A Si dangling bond (backed by three Si, a centre of the Pb family) with N in place of the Si near the interface of Si2N2O on Si(001) (0.9 Å into the Si from interface 1) was studied in hybrid DFT (HSE06) (remark: one site in one model; shallow levels aren't counted; the defect moves or rebonds away from this site), where its stable charge state at the Si VBM equals 2 e and its q at E_F = E_CBM of Si equals -1 e.

A Ga atom (with a share of the trapped electrons; neighbours O at 1.87, 1.91 and 1.96 Å; nearest metal Zn at 2.48 Å; 4.16 Å from the defect) at interstitial H (charge -1; as a hydroxyl; nearest metals Zn at 2.4 Å, Zn at 2.5 Å, Zn at 2.5 Å, Zn at 2.6 Å and Ga at 2.8 Å) in amorphous Ga-Zn-O with Ga:Zn = 1:5 was studied in HSE06 ΔSCF on r2SCAN geometries (remark: not checked against measurements; a learned potential made the glass; metals trap two of the electrons, and in HSE06 such forms are almost never as stable as charge +1; includes a lasting rearrangement of the glass; without the cell's charged background, about 0.2 eV higher per unit of positive charge), where its core-electron binding energy shift ΔCEBE of Ga 2p from the Ga mean in the defect-free film equals -0.35 eV.

Within hybrid DFT (HSE06), F(O)–P(Si) in HfSiO4 in I41/amd (energetically preferred configuration in each charge state) (remark: the pair may not be bound; not checked against measurements) is found to have a change in defect formation energy at -1.5% volumetric strain under hydrostatic deformation, charge state +2, Fermi level at the VBM of 34 meV, a change in defect formation energy at +1.5% volumetric strain under hydrostatic deformation, charge state +2, Fermi level at the VBM of -36 meV, a strain-induced shift in formation energy under -2% in-plane biaxial strain on (001), q = +2, E_F = E_VBM of 66 meV, a strain-induced shift in formation energy under +2% in-plane biaxial strain on (001), q = +2, E_F = E_VBM of -84 meV, a strain-induced shift in formation energy for the lowest-energy defect orientation, uniaxial stress along [100], -1% strain, q = +2, E_F = E_VBM of -11 meV and a strain-induced shift in formation energy for the lowest-energy defect orientation, uniaxial stress along [100], +1% strain, q = +2, E_F = E_VBM of -52 meV.

the reaction SiCl4* → SiCl3* + Cl* on Si-terminated NbSi2(10-12) precovered with 9.1 Cl per nm² (1.53 nm² cell) was studied in RPBE//rev-vdW-DF2 (remark: the layer has a lower arrangement that the search missed; the barrier may be too high, as the path starts above the reactants' lowest state; the surface itself rearranges; counts from the reactant's rearranged layer; the top may be too high, as its layer is in a higher form than the reactant's; the search may have missed a lower arrangement of the layer; may include a further rebuilding of the surface; the barrier may be too low, as DFT didn't follow the whole path), where its apparent activation barrier, referenced to the gas-phase reactant equals 3.10 eV.

Within r2SCAN ΔSCF, an O atom (neighbours Ga at 1.89 Å (which has 3 O), Ga at 1.89 Å (5 O), Zn at 1.96 Å (4 O); 3.18 Å from the defect) at an O vacancy (charge 0; the missing O was bonded to 2 Ga and 1 Zn; nearest metals Zn at 1.5 Å, Ga at 1.9 Å, Ga at 2.4 Å, Ga at 2.9 Å and Zn at 3.2 Å) in amorphous Ga-Zn-O with Ga:Zn = 1:2 (remark: not checked against measurements; a learned potential made the glass; includes a lasting rearrangement of the glass) is found to have a core-electron binding energy shift ΔCEBE of O 1s from the O mean in the defect-free film of -0.66 eV.

An O atom (bonded to 1 In and 3 Zn; 3.29 Å from the defect) at an O vacancy (charge 0; the missing O was bonded to 1 In and 3 Zn; nearest metals Zn at 1.7 Å, Zn at 1.7 Å, Zn at 1.7 Å, In at 2.5 Å and In at 3.4 Å) in amorphous In-Zn-O with In:Zn = 1:5 was studied in DFT (r2SCAN) (remark: such values missed their lab check; a learned potential made the glass), where its nuclear quadrupole coupling constant C_Q of ¹⁷O equals 2.47 MHz and its quadrupolar asymmetry equals 0.47.

2-atom Rh cluster on the Al(111) surface (most stable structure found, including reactions with the surface) was studied in r2SCAN+rVV10 (remark: it reacts with the surface, and a lower structure may well be missing), where its E_adh, frozen free-cluster reference (positive = bound) equals 12.98 eV.

Within LAK on r2SCAN geometries, a Ga atom (neighbours O at 1.84, 1.85, 1.89 and 1.91 Å; nearest metal Ga at 3.01 Å; 4.41 Å from the defect) at an O vacancy with one H 2.5 Å away (charge 0; as H on metal; the missing O was bonded to 3 Ga; the metals nearest to the vacant site are Ga at 1.8 Å, Ga at 1.8 Å, Ga at 2.5 Å, Ga at 3.1 Å and Ga at 3.4 Å) in a-Ga2O3 (remark: a learned potential made the glass; this form is never the stable one in HSE06) is found to have a s-projected atomic spin population (PAW sphere) of 0.005 electrons, a p-orbital spin population in the atom's PAW sphere of 0.005 electrons and a d contribution to the atomic spin moment inside the PAW sphere of 0.001 electrons.

Within DFT (r2SCAN), a Zn atom (bonded to 4 O; 2.66 Å from the defect) at interstitial H (charge -1; as a hydroxyl; nearest metals Zn at 2.5 Å, Zn at 2.5 Å, Zn at 2.7 Å, Ga at 2.8 Å and In at 3.1 Å) in amorphous In-Ga-Zn oxide (In:Ga:Zn = 1:1:2) (remark: not checked against measurements; a learned potential made the glass; it may ionize in a larger cell; metals trap two of the electrons, and in HSE06 such forms are almost never as stable as charge +1; includes a lasting rearrangement of the glass; without the cell's charged background, about 0.2 eV higher per unit of positive charge; with the core hole its sign may differ) is found to have a ΔE_B(Zn 1s, initial state) with respect to the pristine-film Zn average of -0.20 eV and a Zn 1s binding energy shift without final-state effects, relative to the same atom in the absence of the defect of 0.14 eV.

CH3CH(CH3)OH* dissociation to CH3C(CH3)OH* and H* on the Ir(111) surface at a Cp precoverage of 1.9 nm⁻² (supercell area of 1.61 nm²) was studied in r2SCAN+rVV10//rev-vdW-DF2 (remark: the same calculation in rev-vdW-DF2 missed its lab check on clean surfaces' barriers; the layer has a lower arrangement that the search missed), where its E_TS − E_IS, with the adsorbed reactant as initial state equals 0.80 eV.

Within hybrid DFT (HSE06), interstitial H near the interface of SiO2 on Si0.5Ge0.5(001) strained to Si (1.1 Å into the amorphous SiO2 from interface 2, bonded to 2 Si at charge +1, bonded to 1 Si at charge -1, Fermi level at the VBM of Si0.5Ge0.5, against H2 molecules) (remark: one site in one model; its rebonding leaves an atom further out short of a bond; not checked against measurements) is found to have a ΔH_f (q = 0) of 1.17 eV.

the reaction HCHO* → CH2* + O* on Ru(0001) precovered with 0.6 cymene per nm² (1.59 nm² cell, cymene: p-cymene) was studied in harmonic transition-state theory on r2SCAN+rVV10//rev-vdW-DF2 (remark: the same calculation in rev-vdW-DF2 missed its lab check on clean surfaces' barriers), where its log10(k_1/s⁻¹), forward step, T = 200 °C equals 3.2, its log10(k_1/s⁻¹), forward step, T = 300 °C equals 5.0, its log10(k_1/s⁻¹), forward step, T = 400 °C equals 6.3 and its base-10 logarithm of the per-site reverse rate constant in s⁻¹ at 300 °C and unit coverages equals -7.1.

N(O)–Si(La) in hexagonal La2O3 in P-3m1 (charge +3, spin 1/2, on the O site with 4 La at a mean 2.39 Å, about C1 symmetry, nucleus: O with 1 Si at 1.64 Å and 3 La at 2.43 to 2.59 Å, 2.75 Å from the atom with the most spin) was studied in r2SCAN on HSE06 geometries (remark: in a test radical the isotropic part was over 25% off the all-electron value), where its isotropic ¹⁷O HFCC equals -5.01 MHz and its anisotropic ¹⁷O hyperfine coupling constant b (A∥ = a + 2b) equals -3.23 MHz.

Al-substituted ZnTe (F-43m, 3.12% Al occupancy on the Zn site, 5.6×10²⁰ cm⁻³) (neutral dopants in a periodic supercell, lattice constants fixed at the undoped r2SCAN+rVV10 values, without SOC) was studied in DFT (r2SCAN) (remark: the same calculation in HSE06 missed its lab check), where its theoretical host band gap change from the same number of free electrons alone (jellium countercharge, no dopant atoms) equals -0.008 eV.

The band of the bend of OH bonded to two Hf (the 3rd highest in wavenumber of 4 such; one mode per cell) at the reacting site after the step (O)2HfCl2* + H2O → (O)2HfCl(OH)* + HCl (earlier: HfCl4 binds at O-H and loses Cl as HCl, then the grafted group loses Cl as HCl to another O-H) on HfO2(-111) (monoclinic, hydroxylated, terminal OH 2.3/nm², bridging OH 2.3/nm²) (1.3 nm² surface cell) was studied in DFT (PBEsol) (remark: not checked against measurements; the product may have lower forms), where its infrared band strength per cell for out-of-plane polarisation equals 76 km/mol.

Within r2SCAN on HSE06 geometries, Mg on Si's site next to Ti on Si's site in β-Si3N4 in P63/m (charge -1, spin 1/2, about C1 symmetry, nucleus: Ti with 4 N at 1.77 to 1.91 Å, part of the defect, 4.59 Å from the atom with the most spin) is found to have a spin density integrated over the atom's Voronoi cell of -0.001 electrons.

Within LAK on r2SCAN geometries, an O atom (bonded to 1 In and 3 Zn; to 1 In and 4 Zn without the defect; 1.76 Å from the defect) at interstitial H (charge -1; as a hydroxyl; nearest metals Zn at 2.3 Å, Zn at 2.4 Å, Zn at 2.5 Å, Zn at 2.5 Å and Zn at 2.5 Å) in amorphous In-Zn-O with In:Zn = 1:3 (remark: such values missed their lab check; a learned potential made the glass; it may ionize in a larger cell; metals trap two of the electrons, and in HSE06 such forms are almost never as stable as charge +1) is found to have a nuclear quadrupole coupling constant C_Q of ¹⁷O of 3.11 MHz.

N interstitial at the Si-core 90° basal Shockley partial dislocation in SiC in P63mc (4H polytype, Burgers vector 1/3⟨1-100⟩, line along ⟨11-20⟩, glide plane (0001), core structure: glide set, with the single-period reconstruction, one defect per 12.3 Å of line) was studied in DFT (r2SCAN), where its shortest bond length of N at the dislocation core in the 0 charge state equals 1.49 Å, its Löwdin charge on N at the dislocation core in charge state 0 equals -0.72 e, its Hirshfeld μ(N), core site, charge state 0 equals 0.01 μ_B, its lowest-energy site to core center distance (q = 0) equals 0.6 Å and its excess Voronoi volume, in the undecorated dislocation core, of the lowest-energy site for defect charge 0 equals 6.5 %.

Within hybrid DFT (HSE06), a Si vacancy near the interface of nitrided SiO2 on the polar faces of 4H-SiC (3.8 Å into the 4H-SiC from interface 2, the C face, (000-1), of 4H-SiC against nitrided SiO2, at a site bonded to 4 C) (remark: one site in one model) is found to have a total spin magnetisation in charge state -3 of 1 μ_B, a shortest C–C internuclear distance across the vacancy with defect charge q = -3 of 3.30 Å and a Hirshfeld spin population of the most spin-polarized atom, C, charge state -3 of 0.57 μ_B.

a single Rh_Si defect 4.5 Å beneath the Si-terminated IrSi(011) surface (cell edges b₀ < a₀ < c₀) was studied in r2SCAN+rVV10 on rescaled rev-vdW-DF2 geometries (remark: the same calculation in rev-vdW-DF2 missed its lab check on pure metals; a whole plane shifted sideways, so it may depend on the slab's size), where its Rh_Si defect formation energy with chemical potentials from solid Rh and solid Si equals 3.19 eV.

a germanium dangling bond with two O back-bonds and one Ge back-bond near the GeO2/Ge(001) interface (model no. 2) (1.1 Å into the amorphous GeO2 from interface 1, total charge 0, reaction: Ge-H + HF → Ge-F + H2) was studied in r2SCAN+rVV10 (remark: one path at one site in one model; not checked against measurements), where its E_IS − [E(neutral passivated site) + E(HF, gas)] equals -0.46 eV, its energy at the top of the reaction barrier, taking the isolated uncharged passivated site plus HF in vacuum as zero equals 1.10 eV, its energy of the final configuration relative to an isolated uncharged passivated centre and one HF molecule in vacuum equals -0.14 eV and its reaction energy for infinitely separated reactants and products equals -0.61 eV.

A Si atom (in C2H7O3Si; bonded to O and 2 C, and to O of the surface) of the adsorbed product of the step O-SiHMe2* + O3 → O-SiMe2(OOOH)* (earlier: SiH2Me2 binds at O-H and loses H as H2) on α-cristobalite SiO2(101) with 4.9 single silanols per nm² (coverage 0.61 per nm²) was studied in PBEsol ΔSCF on r2SCAN+rVV10 geometries (remark: not checked against measurements; the product may have lower forms), where its core-level Si 2p3/2 binding-energy shift (relative to Si bonded to 2 H and 2 C in gaseous SiH2Me2) equals 0.73 eV.

Within DFT (r2SCAN), an In atom (bonded to 5 O; 3.11 Å from the defect) at an O vacancy holding one H (charge +1; as H on metal; the missing O was bonded to 3 In and 1 Ga; nearest metals In at 2.5 Å, In at 2.5 Å, In at 2.7 Å, Ga at 2.7 Å and In at 3.0 Å) in amorphous In-Ga-O with In:Ga = 1:1 (remark: such values missed their lab check, which had only other elements; a learned potential made the glass; includes a lasting rearrangement of the glass; the sign means little, as η is near 1) is found to have a ¹¹⁵In NQCC (C_Q) of 159 MHz and a quadrupolar asymmetry of 0.90.

Within DFT (r2SCAN), RhSi in P213 (B20 structure, shear strain on (001) in the [010] direction, with all other stresses relaxed) (remark: not checked against measurements) is found to have a shear strain (engineering) at peak stress of 15.7 %.

Within LAK on r2SCAN geometries, an O atom (bonded to 3 Ga; 2.82 Å from the defect) at an O vacancy (charge 0; the missing O was bonded to 3 Ga; nearest metals Ga at 1.5 Å, Ga at 1.7 Å, Ga at 2.4 Å, Ga at 3.1 Å and Ga at 3.4 Å) in amorphous Ga-Zn oxide (Ga:Zn = 5:1) (remark: such values missed their lab check; a learned potential made the glass) is found to have a nuclear quadrupole coupling constant C_Q of ¹⁷O of 3.30 MHz.

An O atom (bonded to 3 In and 1 Ga; 3.02 Å from the defect) at an O vacancy holding one H (charge -1; as H on metal; the missing O was bonded to 4 In; nearest metals In at 2.2 Å, In at 2.3 Å, In at 2.5 Å, In at 2.6 Å and Ga at 3.5 Å) in amorphous phase of In-Ga-Zn-O with 3:1:1 cation stoichiometry was studied in DFT (r2SCAN) (remark: such values missed their lab check; a learned potential made the glass; it may ionize in a larger cell; metals trap two of the electrons, and in HSE06 such forms are almost never as stable as charge +1; the sign means little, as η is near 1), where its nuclear quadrupole coupling constant C_Q of ¹⁷O equals 0.82 MHz and its quadrupolar asymmetry equals 0.92.

Within DD-PBE0 on HSE06 geometries, Cd(Ga)–Mn(Ga) in α-GaN (charge +1, spin 1, about Cs symmetry, nucleus: N with 1 Mn at 1.74 Å, 2 Ga at 2.01 Å and 1 Cd at 2.28 Å, 1.74 Å from the atom with the most spin) is found to have a ¹⁴N Fermi contact hyperfine constant of -2.94 MHz, a ¹⁴N anisotropic hyperfine constant b (A∥ = a + 2b) of -1.96 MHz, a ¹⁴N quadrupole coupling constant e²qQ/h of 1.01 MHz and a spin density integrated over the atom's Voronoi cell of -0.023 electrons.

A C atom (bonded to 2 H, C and Al; C-C 1.54 Å, C-Al 2.00 Å) of intact adsorbed AlEt3 on clean monoclinic ZrO2(-111) slab (0.75 nm⁻² coverage) was studied in HSE06 ΔSCF on r2SCAN+rVV10 geometries (remark: its lab check passed, but had no case like this), where its E_B(C 1s) (adsorbate-free surface E_vac = 0, calibrated to one experimental line) equals 288.48 eV.

the aqueous cleavage of the Si-O bond of Si(OH)F2-OH by F⁻ (3 further explicit waters, etchant at 1 mol/L, associative path) was studied in ωB97M-V/C-PCM//B3LYP-D4 (remark: this method missed its lab check; in ωB97M-V/SMD it lies below a neighboring minimum, so is no barrier from that side), where its relative Gibbs energy of TS2 (2 H transfers, 25 °C, separated reactants = 0) equals 53.8 kJ mol⁻¹ and its ΔG(TS3, Si–O cleavage + H transfer) vs. separated reactants at 25 °C equals 55.6 kJ mol⁻¹.

gaseous RhH(EtCp)I(CO) was studied in ωB97X-D3(BJ), where its molecular dipole moment equals 5.40 D.

Within rev-vdW-DF2//r2SCAN+rVV10, the reaction Hf(NH2)* + F* + NH3(g) → Hf(NH2)2* + HF(g) at a top Hf atom (originally bonded to 6 F; already out on the surface, 6.3 Å from its lattice site) on fluorinated (-111) facet of m-HfO2 carrying 18.3 F per square nanometre (after surface restructuring, in a cell of 1.31 nm²) (remark: not checked against measurements; the surface has many rebuilt forms, and lower ones may exist; the surface is metastable, as it has a lower form) is found to have a ligand uptake energy (negative = exothermic) of 0.94 eV.

TaAl3 in I4/mmm (D022 structure, in compression along [110], other stresses relaxed) was studied in DFT (r2SCAN), where its transverse strain along [001] at 0.8% compressive strain equals 0.1 %, its transverse strain along [001] at 2% compressive strain equals 0.4 %, its transverse strain along [001] at 4% compressive strain equals 0.7 %, its transverse strain along [001] at 6% compressive strain equals 1.1 %, its transverse strain along [001] at 8% compressive strain equals 1.4 % and its transverse strain along [001] at 10% compressive strain equals 1.8 %.